{"formula": "O₂ on ruthenium(0001) with a Me-amd precoverage of 1.9 per nm²", "case": "1.59 nm² cell, Me-amd: N,N'-dimethylacetamidinate", "xc": "optB88-vdW//rev-vdW-DF2", "remark": "the same calculation in rev-vdW-DF2 missed its lab check on clean surfaces; an adsorbed state may be short-lived; only a state on top of the layer, and a chemisorbed one may have been missed", "E_ad (negative = bound) [eV]": -0.47}
{"formula": "Ge on W's site in amorphous W50Si20N30", "case": "mean over sites", "xc": "RPBE on r²SCAN geometries", "remark": "not checked against measurements; a learned potential made the glass", "substitution energy relative to bulk Ge and bulk W [eV]": 1.36}
{"formula": "clean Ir(111) single-crystal surface", "case": "ordered monolayer of the alkyne C10H18 (R-C≡CH → RCC* + ½ H2, R = octyl), 3.93 molecules/nm², 1 per cell", "xc": "rev-vdW-DF2", "number of gauche defects in the chains [per cell]": 0, "average number of bonds between adsorbate and surface, N_b [per molecule]": 5, "bond length ⟨r(C_mol–Ir_surf)⟩ [Å]": 2.16}
{"formula": "low-cristobalite SiO₂(101) (single-silanol coverage: 4.9 nm⁻²)", "case": "band of the O-H stretch of weakly hydrogen-bonded OH bonded to Mg and Si (one mode per cell) at the reacting site after the step Mg-O-H* + HfCl4 → Mg-O-HfCl3* + HCl (earlier: MgCp2 binds at O-H and loses Cp as CpH, then H2O replaces the grafted group's Cp with OH, releasing CpH), cell area 1.6 nm²", "xc": "r²SCAN+rVV10", "remark": "not checked against measurements; the product may have lower forms", "surface-normal component of the infrared intensity per cell [km/mol]": 180}
{"formula": "the reaction SiH4* → SiH3* + H* on Si-terminated CoSi2(111) precovered with 9.9 Cl per nm²", "case": "1.12 nm² cell", "xc": "harmonic transition-state theory on rev-vdW-DF2", "remark": "this method missed its lab check on clean surfaces' barriers; the surface itself rearranges; the layer has a lower arrangement that the search missed; the layer rearranges into a higher form than its reference, and a lower one may exist; may include a further rebuilding of the surface", "decadic logarithm of the forward rate coefficient in s⁻¹ at 200 °C": -3.9, "decadic logarithm of the forward rate coefficient in s⁻¹ at 300 °C": -1.4, "decadic logarithm of the forward rate coefficient in s⁻¹ at 400 °C": 0.3}
{"formula": "OsAl", "sg": "Pm3̄m, no. 221", "case": "Heᵢ, p(He) = 1 bar, compound formation neglected", "xc": "r²SCAN", "remark": "not checked against measurements", "common logarithm of the equilibrium He-to-host atom ratio in solid solution at 100 °C": -73.8, "common logarithm of the equilibrium He-to-host atom ratio in solid solution at 400 °C": -43.6, "common logarithm of the equilibrium He-to-host atom ratio in solid solution at 800 °C": -29.6}
{"formula": "luzonite Ga3AlAs4", "sg": "P-43m", "case": "Sr on Ga's site, an ordered alloy, with the pure elements as reservoirs", "xc": "r²SCAN with HSE06 band edges", "remark": "not converged with the cell's size; not checked against measurements", "formation energy with the Fermi level at midgap [eV]": 0.92, "thermodynamically stable charge state at E_F = E_VBM + E_g/2 [e]": -1}
{"formula": "the reaction Hf(cyclo[CCHCHCHCH])Cp(NH)* → Hf(cyclo[CCHCHCHCH])(NH)* + (Cp)* on Hf/N-terminated HfN(100)", "xc": "harmonic transition-state theory on optB88-vdW//rev-vdW-DF2", "remark": "the same calculation in rev-vdW-DF2 missed its lab check on barriers", "decadic logarithm of the forward rate coefficient in s⁻¹ at 200 °C": 3.5, "decadic logarithm of the forward rate coefficient in s⁻¹ at 300 °C": 5.1, "decadic logarithm of the forward rate coefficient in s⁻¹ at 400 °C": 6.2, "log10(k_rev/s⁻¹) at 300 °C, per site at unit coverages": 9.3}
{"formula": "InP(110) + 2.7 Br/nm² (adsorbed on the bare surface)", "case": "removal of one surface atom as PBr3(g), 1.47 nm² surface cell", "xc": "RPBE//r²SCAN+rVV10", "remark": "not checked against measurements; a rebuilt layer, which a real surface needn't reach; an upper bound", "removal energy at the easiest site found, with any ligands taken from the surface [eV]": 3.02}
{"formula": "a-InZnO (In:Zn = 1:5)", "case": "hydroxyl's O at interstitial H (charge +1)", "xc": "r²SCAN with half a core hole", "remark": "such values missed their lab check; a learned potential made the glass; some sites include a lasting rearrangement of the glass", "O K-edge XAS onset energy averaged over 27 sites (at a cross section of 0.25 Mb, broadened by 1 eV, aligned to the experimental ZnO peak) [eV]": 533.51, "O K-edge XANES onset energy (minimum across 27 sites, 0.25 Mb cross-section criterion, 1 eV broadening, energy scale aligned with the measured ZnO peak) [eV]": 532.66, "O K-edge onset (σ = 0.25 Mb, 1 eV broadening, calibrated to expt. ZnO peak, max. of 27 sites) [eV]": 534.28, "spread (1 s.d.) of the X-ray absorption onset at the oxygen K edge among 27 sites [eV]": 0.40, "mean O K-edge onset energy of the 6 sites coordinated by 1 In and 2 Zn (at a cross section of 0.25 Mb, 1 eV broadening, aligned to the experimental ZnO peak) [eV]": 533.29, "19-site average of the K-shell photoabsorption threshold E_th of O in 3-fold Zn coordination (0.25 Mb crossing, 1 eV smearing, calibrated to the experimental ZnO peak position) [eV]": 533.61}
{"formula": "wurtzite AlN", "sg": "P6₃mc, no. 186", "case": "Nᵢ–Nᵢ center, charge -1, C1 symmetry, local vibrational mode: the highest of 3 found about its light atoms, mainly a stretch of N-N", "xc": "RPBE at r²SCAN's lattice", "remark": "the defect has a further local mode, which wasn't calculated", "ω_harm [1/cm]": 1245}
{"formula": "Sr,Ta-codoped polar orthorhombic HfO₂ (Pca2₁) with 3.12% Sr and 6.25% Ta on the cation sites", "case": "zero external stress, one Hf₂₉Ta₂SrO₆₄ SQS supercell, one domain, index 1 for the long axis and 3 for the polar axis, pointing along P relative to fluorite", "xc": "DFT-LDA", "remark": "not checked against measurements", "stiffness matrix element C44 [GPa]": 94, "stiffness matrix element C55 [GPa]": 98, "stiffness matrix element C66 [GPa]": 139}
{"formula": "amorphous-phase MgSiO₃", "case": "reaction Mg-O + HCl → Mg-Cl + H-O of one molecule with one Mg-O bond, for one 1.88 Å Mg–O bond giving a low product, where the attacked Mg has 4 O nearest neighbours and the leaving O has 1 Si and 2 Mg at 118° and 119° to the bond", "xc": "r²SCAN+rVV10", "remark": "a learned potential made the glass; other bonds change too; the molecule splits at another bond first; the attacked bond doesn't fully break", "zero-point energy correction to the reaction energy (relative to the free gas and the empty glass) [eV]": 0.14}
{"formula": "hexagonal GaN", "case": "Beᵢ–Mn_Ga center, charge +2, spin 2, about Cs symmetry, nucleus: Mn with 4 N at 1.93 to 2.21 Å, part of the defect and with the most spin", "xc": "DD-PBE0 on HSE06 geometries", "remark": "not checked against measurements", "nuclear quadrupole coupling constant of ⁵⁵Mn [MHz]": 75.3}
{"formula": "wurtzite ZnO", "case": "Rh_Zn, charge 0, spin 3/2, about C3v symmetry, nucleus: Zn with 4 O at 1.96 to 1.98 Å, 3.27 Å from the atom with the most spin, mean of 6 alike", "xc": "PBEsol on HSE06 geometries", "remark": "the isotropic part lacks core polarization", "isotropic hyperfine coupling constant of ⁶⁷Zn [MHz]": -0.10, "axial component (A∥ − A_iso)/2 of the ⁶⁷Zn hyperfine tensor [MHz]": -0.29}
{"formula": "Pt(111)-supported Bi3 cluster", "case": "most favorable adsorption geometry found, cluster unreacted with the surface", "xc": "RPBE", "remark": "the same calculation in r2SCAN+rVV10 missed its lab check; a larger cell may hold a lower, longer shape", "cluster binding energy per atom vs. separated adatoms on the surface (positive = bound) [eV]": -0.33, "dissociation energy for loss of one atom as an isolated adatom [eV]": -0.60, "energy released per atom on forming the adsorbed cluster from free gas-phase atoms (positive if exothermic) [eV]": 3.51}